First-principles data

tetragonal LaAuZn2In [I-4m2], 197Au Mössbauer spectrum | DFT-r2SCAN | Au quadrupole splitting: -1.01 mm/s | gold electric field gradient (Vzz): -9.49 ×10²¹ V/m² | electric field gradient asymmetry η at the gold nucleus: 0.00
hexagonal Sc2IrGa3 [P6_3/mmc], 193Ir Mössbauer spectrum | DFT-r2SCAN | Ir quadrupole splitting: 1.65 mm/s | iridium electric field gradient (Vzz): 10.7 ×10²¹ V/m² | electric field gradient asymmetry η at the iridium nucleus: 0.00
monoclinic Ca3IrGa3 [C2/m], 193Ir Mössbauer spectrum | DFT-r2SCAN | Ir quadrupole splitting: 1.39 mm/s | iridium electric field gradient (Vzz): 8.27 ×10²¹ V/m² | electric field gradient asymmetry η at the iridium nucleus: 0.75
orthorhombic ScZrIr [Pnma], 193Ir Mössbauer spectrum | DFT-r2SCAN | Ir quadrupole splitting: 3.17 mm/s | iridium electric field gradient (Vzz): 20.4 ×10²¹ V/m² | electric field gradient asymmetry η at the iridium nucleus: 0.21
tetragonal CaIrAs [I4_1md], 193Ir Mössbauer spectrum | DFT-r2SCAN | Ir quadrupole splitting: -3.48 mm/s | iridium electric field gradient (Vzz): -20.4 ×10²¹ V/m² | electric field gradient asymmetry η at the iridium nucleus: 0.82
orthorhombic CaAuZn3 [Cmcm], 197Au Mössbauer spectrum | DFT-r2SCAN | Au quadrupole splitting: -1.27 mm/s | gold electric field gradient (Vzz): -11.8 ×10²¹ V/m² | electric field gradient asymmetry η at the gold nucleus: 0.28
BaYAuTe3 [P21/m], 197Au Mössbauer spectrum | r2SCAN+rVV10 | Au quadrupole splitting: 0.40 mm/s | gold electric field gradient (Vzz): 3.43 ×10²¹ V/m² | electric field gradient asymmetry η at the gold nucleus: 0.74
monoclinic Ag6Au2Al [C2/m], 197Au Mössbauer spectrum | DFT-r2SCAN | Au quadrupole splitting: -0.36 mm/s | gold electric field gradient (Vzz): -3.42 ×10²¹ V/m² | electric field gradient asymmetry η at the gold nucleus: 0.13
tetragonal Mg7Au2In [I4/mmm], 197Au Mössbauer spectrum | DFT-r2SCAN | Au quadrupole splitting: 0.11 mm/s | gold electric field gradient (Vzz): 1.04 ×10²¹ V/m² | electric field gradient asymmetry η at the gold nucleus: 0.00
rhombohedral BaMgPdAu [R3m], 197Au Mössbauer spectrum | DFT-r2SCAN | Au quadrupole splitting: 2.19 mm/s | gold electric field gradient (Vzz): 20.7 ×10²¹ V/m² | electric field gradient asymmetry η at the gold nucleus: 0.00
hexagonal LaAuSn [P6_3/mmc], 197Au Mössbauer spectrum | DFT-r2SCAN | Au quadrupole splitting: 3.88 mm/s | gold electric field gradient (Vzz): 36.6 ×10²¹ V/m² | electric field gradient asymmetry η at the gold nucleus: 0.00
rhombohedral Sr2AuN [R3m], 197Au Mössbauer spectrum | DFT-r2SCAN | Au quadrupole splitting: 0.74 mm/s | gold electric field gradient (Vzz): 7.00 ×10²¹ V/m² | electric field gradient asymmetry η at the gold nucleus: 0.00